First-principles data

tetragonal CaTaNi4Pd2 [P-4m2] was studied in MACE-MPA-0 (machine-learned potential), where its energy of mixing ΔE_mix (reference states: CaTaPd6 and CaTaNi6, both in space group P4/mmm) equals 29.99 meV/atom.